formula	case	theory	remark	initial-state In 1s core-level shift (CLS) from the mean In binding energy in the defect-free film [eV]	initial-state In 1s core-level binding energy shift relative to the same atom in the defect-free structure [eV]
a-InGaZnO4 (low density, 5.24 g/cc)	In atom (neighbours O at 2.06, 2.07, 2.09 and 2.36 Å; H at 1.78 Å; nearest metal Zn at 2.97 Å; 1.78 Å from the defect) at an O vacancy holding two H (charge 0; as two H on metals; the missing O was bonded to 2 In and 2 Zn; nearest metals In at 1.9 Å, In at 2.2 Å, Zn at 2.3 Å, Zn at 2.3 Å and Ga at 3.4 Å)	r2SCAN meta-GGA	not checked against measurements; a learned potential made the glass; with the core hole its sign may differ	0.10	0.46